Simulation summary

Calculations on AlIn2GaTe4 (space group No. 97) with PET-OMat-S (machine-learned potential) yield a largest normal-mode wavenumber at the simulation cell's Brillouin-zone center of 178.4 1/cm.
With DFT (PBEsol), we obtain for Li4Br3Cl (space group Pm-3m) a largest normal-mode wavenumber at the simulation cell's Brillouin-zone center of 240.2 1/cm and an energy of mixing ΔE_mix (reference states: LiBr and LiCl, both in space group Fm-3m) of 10.91 meV atom⁻¹.
With DFT (PBEsol), we obtain for In2SbAs (space group No. 115) a largest normal-mode wavenumber at the simulation cell's Brillouin-zone center of 195.5 1/cm and an energy of mixing ΔE_mix (reference states: InSb and InAs, both in space group F-43m) of 21.21 meV atom⁻¹.
Calculations on a sheet of GeS with DFT (PBEsol) (remark: doubtful: it relaxed to a cell whose proportions differ from the given one's by over 8%) yield a largest normal-mode wavenumber at the simulation cell's Brillouin-zone center of 328.3 1/cm.
Calculations on sulvanite-type Cu3TaS4 (space group No. 215) with DFT (r2SCAN) yield a largest normal-mode wavenumber at the simulation cell's Brillouin-zone center of 420.3 1/cm.
With PET-OMat-S (machine-learned potential), we obtain for YAl2N3 (space group No. 47) a largest normal-mode wavenumber at the simulation cell's Brillouin-zone center of 730.2 1/cm.
Calculations on La2ScAlO6 (space group No. 148) with DFT (PBEsol) yield a largest normal-mode wavenumber at the simulation cell's Brillouin-zone center of 720.0 1/cm.
With DFT (PBE), we obtain for Te2Se (space group No. 1) a largest normal-mode wavenumber at the simulation cell's Brillouin-zone center of 165.6 1/cm and an enthalpy of mixing ΔH_mix with respect to pure P3121 tellurium and P3121 selenium of -16.82 meV atom⁻¹.
Calculations on Na2Ga3 (space group No. 139) with DFT (r2SCAN) yield a largest normal-mode wavenumber at the simulation cell's Brillouin-zone center of 319.8 1/cm.
With MACE-MPA-0 (machine-learned potential), we obtain for La2YLuO6 (space group Cm) a largest normal-mode wavenumber at the simulation cell's Brillouin-zone center of 531.0 1/cm.
With MACE-MPA-0 (machine-learned potential), we obtain for SrCaSn2O6 (space group No. 121) a largest normal-mode wavenumber at the simulation cell's Brillouin-zone center of 725.6 1/cm.
Calculations on MgZnSe2 (space group P4/mmm) with DFT (PBE) yield a largest normal-mode wavenumber at the simulation cell's Brillouin-zone center of 221.6 1/cm and an energy of mixing ΔE_mix (reference states: MgSe and ZnSe, both in space group Fm-3m) of 11.15 meV atom⁻¹.
With DFT (LDA), we obtain for Na2TaNbO6 (space group R3) a largest normal-mode wavenumber at the simulation cell's Brillouin-zone center of 938.3 1/cm and an energy of mixing ΔE_mix (reference states: NaNbO3 and NaTaO3, both in space group R3c) of 1.460 meV atom⁻¹.
With DFT (PBEsol), we obtain for InGaAlBP4 (space group No. 8) a largest normal-mode wavenumber at the simulation cell's Brillouin-zone center of 669.5 1/cm and an energy of mixing ΔE_mix (reference states: Ga2AlBP4 and In2AlBP4, both in space group Cm) of 4.869 meV atom⁻¹.
Calculations on SbAsP2 (space group P1) with PET-MAD-S 1.6+D3(BJ) (machine-learned potential) (remark: doubtful: it relaxed to a cell whose proportions differ from the given one's by over 8%) yield a largest normal-mode wavenumber at the simulation cell's Brillouin-zone center of 336.4 1/cm and an energy of mixing ΔE_mix (reference states: AsP and SbP, both in space group Cmc21) of 16.28 meV atom⁻¹.
With DFT (PBEsol), we obtain for Si3Ge (space group No. 115) a largest normal-mode wavenumber at the simulation cell's Brillouin-zone center of 486.0 1/cm and an enthalpy of mixing ΔH_mix with respect to pure Fd-3m silicon and Fd-3m germanium of 14.03 meV atom⁻¹.
With MACE-MPA-0 (machine-learned potential), we obtain for SrCaCu3O5 (space group Imm2) a largest normal-mode wavenumber at the simulation cell's Brillouin-zone center of 524.1 1/cm.
With MACE-MPA-0 (machine-learned potential), we obtain for MgPbTi2O6 (space group I4mm) a largest normal-mode wavenumber at the simulation cell's Brillouin-zone center of 817.5 1/cm.
With PET-OMat-S (machine-learned potential), we obtain for AgAu3 (space group No. 164) a largest normal-mode wavenumber at the simulation cell's Brillouin-zone center of 148.4 1/cm and an enthalpy of mixing ΔH_mix with respect to pure P63/mmc gold and P63/mmc silver of -30.27 meV atom⁻¹.
With MACE-MPA-0 (machine-learned potential), we obtain for SrCaBr3Cl (space group No. 160) a largest normal-mode wavenumber at the simulation cell's Brillouin-zone center of 168.3 1/cm.
Calculations on MgAl (space group Pmma) with MEAM (force field) yield a largest normal-mode wavenumber at the simulation cell's Brillouin-zone center of 298.3 1/cm and an enthalpy of mixing ΔH_mix with respect to pure P63/mmc magnesium and P63/mmc aluminum of -17.34 meV atom⁻¹.
With SevenNet-0 (machine-learned potential), we obtain for PbB2C2 (space group No. 140) a largest normal-mode wavenumber at the simulation cell's Brillouin-zone center of 1381 1/cm.
With DFT (PBE), we obtain for LiBiS2 (space group No. 166) a largest normal-mode wavenumber at the simulation cell's Brillouin-zone center of 256.5 1/cm.
Calculations on Rb2SnBr3I3 (space group Fmm2) with PET-OMAD-S (machine-learned potential) yield a largest normal-mode wavenumber at the simulation cell's Brillouin-zone center of 201.3 1/cm.